Calculated properties

According to r²SCAN-D4//ωB97X-D3(BJ), the gas-phase dissociative ionization e⁻ + BCl2(hmds) → BCl(hmds) + Cl⁺ + 2 e⁻ (hmds: bis(trimethylsilyl)amido) (remark: not checked against measurements) has a thermochemical reaction threshold ΔE(0 K) of 17.81 eV.
According to LDA, anatase-phase TiO2 in which 1 Sc and 1 V replace Ti atoms in a cell of 16 formula units (energetically preferred among sampled configurations, mechanically free, P1 structure, axes a ≤ b of the anatase parent cell) (remark: the same calculation in r2SCAN+rVV10 missed its lab check; the cell is polar, so this may be a frozen ferroelectric's response) has a fraction of the c-axis ionic permittivity due to the soft mode of 0.31.
According to DD-r²SCAN, vanadium replacing silicon in Si2N2O in Cmc2_1, #36 (μ_tot(q = 0) = 1 μB, μ_tot(q = -1) = 2 μB) has a generalised configuration coordinate offset ΔQ between the 0 and -1 charge states of 1.47 amu^½ Å and a largest shift in atomic position between the relaxed 0 and -1 charge states of 0.18 Å.
At the HISS level, H interstitial (H_i) near the interface, o-HfO2(100) on a-Al2O3 (1.5 Å into the orthorhombic HfO2 from interface 1, bonded to 1 Hf + 1 O at charge +1, bonded to 2 Hf at charge -1) (remark: one site in one model; the H stays a proton, with its electrons on the stack's own atoms; the same calculation in HSE06 missed its lab check) shows an effective correlation energy U_eff at charge state 0 of -3.17 eV.
At the r²SCAN+rVV10 level, Cr/Ir(100) (single adatom) (remark: functionals disagree on its spin) shows a shortest distance to an Ir atom at the transition state of the lowest-barrier hop of 2.47 Å, a transition-state height above the clean surface's topmost atom, for the lowest-barrier hop of 2.05 Å, a Bader charge at the transition state for the most favourable hop of 0.80 e and a magnitude of the Hirshfeld atomic spin population N↑ − N↓ of the adatom at the easiest hop's saddle point of 4.10 μ_B.
According to RPBE, a single Nb adatom at a densely packed step edge of W(110) has a step-foot site energy referenced to the terrace of -0.601 eV.
At the r²SCAN ΔSCF on r²SCAN+rVV10 geometries level, a C atom (bonded to 3 H and C; one of 2 alike) of intact adsorbed AlMe2(OiPr) on bare α-quartz SiO2(0001) surface closed by Si–O–Si bridges (surface coverage 0.70 nm⁻²) (remark: not checked against measurements) shows a C 1s binding energy shift relative to C bonded to 3 H and C in gas-phase AlMe2(OiPr) of 0.27 eV, an initial-state part of the C 1s shift (relative to C bonded to 3 H and C in gaseous AlMe2(OiPr)) of 0.93 eV and a final-state effect on the C 1s binding-energy shift with respect to C bonded to 3 H and C in gaseous dimethylaluminum isopropoxide of -0.66 eV.
According to PBEsol ΔSCF on r²SCAN+rVV10 geometries, a C atom (in C5H7O2; bonded to H and 2 C, and to C of the surface) of reacted acetylacetone (enol) (split into C5H7O2 (on C) and H (on C)) on bare (100) face of diamond, reconstructed 2×1 with symmetric dimers (surface coverage 0.99 nm⁻²) (remark: not checked against measurements; other products may be lower) has a shift in carbon 1s binding energy from that of carbon bonded to hydrogen and 2 carbon atoms in acetylacetone vapour of 0.26 eV.
According to r2SCAN, an extra B atom in amorphous Ru50Zr50 (relaxed from the largest voids, mean over sites) (remark: not checked against measurements; a learned potential made the glass) has an E_sol vs. bulk B of -0.78 eV and a solution energy at the saddle point of the lowest-barrier hop, relative to bulk B of -0.06 eV.
At the transition-state theory with Eckart tunneling on r²SCAN-D4//ωB97X-D3(BJ) level, Rh(C2H4)2(acac) + HI → RhH(C2H4)2(acac)I (gas phase, oxidative addition) (acac: acetylacetonate) (remark: the same calculation in ωB97M-V missed its lab check on rates; part of the path wasn't followed, so the barrier may be higher; may be far slower at low pressure) shows a log10 k_HPL at 100 °C (k in cm³/molecule/s) of -12.2, a log10 k_HPL at 200 °C (k in cm³/molecule/s) of -12.5, a log10 k_HPL at 300 °C (k in cm³/molecule/s) of -12.7 and a log10 k_HPL at 400 °C (k in cm³/molecule/s) of -12.8.
According to HSE06 on r²SCAN geometries, an In atom (bonded to 5 O; to 6 O without the defect; 2.32 Å from the defect) at an O vacancy holding one H (charge -1; as H on metal; the missing O was bonded to 2 In, 1 Ga and 1 Zn; nearest metals Zn at 1.9 Å, In at 2.3 Å, In at 2.3 Å, Ga at 2.5 Å and In at 3.4 Å) in amorphous In-Ga-Zn oxide (In:Ga:Zn = 1:2:1) (remark: such values missed their lab check, which had only other elements; a learned potential made the glass; it may ionize in a larger cell; metals trap two of the electrons, and in HSE06 such forms are almost never as stable as charge +1; the sign means little, as η is near 1) has a ¹¹⁵In nuclear quadrupole coupling constant (C_Q) of 308 MHz.
At the rev-vdW-DF2 level, the band of the Hf-O stretch of O bonded to two Al and Hf (mixed with the Al-O stretch of O bonded to two Al and Hf; one mode per cell) at the reacting site after the step O-H* + HfCl4 → O-HfCl3* + HCl on hydroxylated α-Al2O3(0001) with a bridging OH density of 15.3 nm⁻² (1.4 nm² surface cell) (remark: the product may have lower forms) shows an average length of the stretching bonds of 1.990 Å.
According to HSE06 on r²SCAN geometries, an In atom (neighbours O at 2.14, 2.17, 2.19, 2.23, 2.30 and 2.34 Å; nearest metal In at 3.10 Å; 2.68 Å from the defect) at interstitial H (charge +1; as a hydroxyl; nearest metals In at 2.4 Å, In at 2.4 Å, In at 2.7 Å, Ga at 2.7 Å and Ga at 2.9 Å) in amorphous In-Ga oxide (In:Ga = 2:1) (remark: such values missed their lab check, which had only other elements; a learned potential made the glass) has a ¹¹⁵In nuclear quadrupole coupling constant (C_Q) of 56 MHz and a quadrupolar asymmetry parameter ηQ of 0.46.
According to r²SCAN on r²SCAN+rVV10 geometries, a Pca2_1 Hf0.5Zr0.5O2 (011) slab in vacuum (6 cation layers) (spontaneous polarization along c, Hf and Zr on alternating atomic planes, 1 F⁻ per 37 Å² added at the positive surface with an equal number of O exchanged for F at the negative one) (remark: not checked against measurements; the bare film is only metastable) has a surface charge-pair formation energy E_f with respect to the clean film (per pair, HF in, H2O out, favorable if negative) of -4.176 eV.
According to r²SCAN on HSE06 geometries, a pair made of tungsten replacing hafnium and lutetium replacing hafnium in monoclinic HfO2 (charge -1, spin 1, about C1 symmetry, nucleus: Lu with 7 O at 2.15 to 2.35 Å, part of the defect, 3.3 Å from the atom with the most spin) (remark: the isotropic part lacks core polarization) has a ¹⁷⁵Lu isotropic hyperfine coupling constant A_iso of 11.3 MHz and an anisotropic ¹⁷⁵Lu hyperfine constant b (A∥ = a + 2b) of 0.54 MHz.
At the DD-PBE0 on HSE06 geometries level, Hf on In's site next to Li on Zn's site in InGaZnO4 in P2/m (Ga and Zn ordered in rows, charge +1, spin 1/2, on the In site with 6 O at a mean 2.19 Å, about C1 symmetry, nucleus: Ga with 5 O at 1.86 to 2.11 Å, 1.97 Å from the atom with the most spin, the lower in isotropic coupling's size of 2 such) (remark: the isotropic part lacks core polarization) shows an A_iso(⁶⁹Ga) of -64.5 MHz and a b(⁶⁹Ga) (axial hf term, A∥ = a + 2b) of -1.02 MHz.
At the HSE06 level, a pair made of lithium replacing aluminum and boron replacing aluminum in wurtzite AlN in P6_3mc, #186 (charge 0, spin 1, about C1 symmetry, nucleus: Li with 4 N at 1.89 to 2.33 Å, part of the defect, 2.33 Å from the atom with the most spin) shows an atomic p spin population ρp (PAW sphere) of 0.006 electrons.
According to PBEsol ΔSCF on r²SCAN+rVV10 geometries, a Cl atom (bonded to P, and to Rh of the surface) of intact adsorbed PCl3 on bare Rh(111) (coverage 1.01 per nm²) (remark: its lab check passed, but had no case like this; at best metastable, as a reacted form is lower) has a Cl 2p3/2 binding energy (referenced to the Fermi level, calibrated to one measured line) of 199.11 eV.
At the RPBE//rev-vdW-DF2 level, SiH2Cl2 on Cl-precovered (7.2 Cl/nm²) Ru/Si-terminated CsCl-type RuSi(110) (supercell area of 0.97 nm²) (remark: the same calculation in rev-vdW-DF2 missed its lab check on clean surfaces; the layer rearranges into a higher form than its reference, and a lower one may exist) shows an adsorption energy (negative values indicate binding) of 1.01 eV.
At the RPBE-D3(0) on r²SCAN+rVV10 geometries level, single Ne atom on free-standing 1H-MoS2 (monolayer), two S vacancies, one per face, at the shortest possible distance (remark: r2SCAN+rVV10 missed its lab check on the few such cases measured; bonds of the sheet break open; assumes that the spin changes freely; partly strain, at r2SCAN+rVV10's lattice constant) shows a permeation barrier from the physisorbed state of 6.92 eV.
At the r²SCAN on r²SCAN+rVV10 geometries level, 2H-phase WSe2 (P63/mmc) with 4.17% V-for-W substitution (dopant concentration 6.7×10²⁰ cm⁻³) (layered bulk, neutral dopants in a periodic supercell, undoped r2SCAN+rVV10 lattice parameters, without SOC) (remark: the same calculation in HSE06 missed its lab check) shows a theoretical host band gap change from the same number of free holes alone (jellium countercharge, no dopant atoms) of 0.008 eV.
At the transition-state theory on HSE06-D3(BJ)//r²SCAN+rVV10 level, the reaction NH* → N* + H* (decomposition of an adsorbed fragment; the group's H moves to a surface Ge atom that is bonded to its site) bridging neighbouring atoms of two dimers in one row (Si and Si) on otherwise bare Si0.5Ge0.5(001)-2×1 surface, biaxially strained by −2.0% to match the in-plane lattice of Si (2.36 nm² supercell) (remark: r2SCAN+rVV10 missed its lab check on barriers; one random arrangement of the alloy; the surface rearranged as it relaxed) shows a decadic logarithm of the kinetic constant for passing over the barrier, k in s⁻¹, at 400 °C of -2.7, a decadic logarithm of the kinetic constant for passing over the barrier, k in s⁻¹, at 600 °C of 0.9, a decadic logarithm of the kinetic constant for passing over the barrier, k in s⁻¹, at 800 °C of 3.2 and a decadic logarithm of the kinetic constant for passing over the barrier, k in s⁻¹, at 1000 °C of 4.8.
At the HSE06 ΔSCF level, an As atom (bonded to 1 Si at 2.34 Å, 1 Ga at 2.53 Å and 1 In at 2.72 Å; bonded to the added Si; 0.6 Å into the In0.5Ga0.5As from the interface) at a Ga dangling bond (backed by three As) with Si in place of the Ga (charge +2; 1.4 Å into the In0.5Ga0.5As from the interface) in a stack of Al2O3 on In0.5Ga0.5As(110) (remark: atoms' shifts narrowly missed their lab check; one small model of the interface; the alloy is an ordered stand-in) shows a shift in the arsenic 3d core-electron binding energy from its mean inside the pristine In0.5Ga0.5As of 0.88 eV.
At the PBEsol ΔSCF on HSE06 geometries level, an O atom (bonded to 2 Si at 1.63 Å with an angle of 128°; 1.5 Å from the defect's centre; 1.8 Å into the amorphous SiO2 from the interface) at a regular Si-Si bond with added 2 F (charge 0; 1.1 Å into the amorphous SiO2 from the interface) in a stack of SiO2/Si(001) stack (remark: atoms' shifts narrowly missed their lab check; one small model of the interface; atoms move off their sites) shows an oxygen 1s binding energy minus its average over the interior of the amorphous SiO2 lacking the defect of -0.30 eV, an oxygen 1s chemical shift excluding final-state screening, referred to the average photoemission line inside the amorphous SiO2 film without the defect of 0.03 eV and a total minus initial-state O 1s BE shift, both measured from the mean line inside the amorphous SiO2 with the defect absent of -0.33 eV.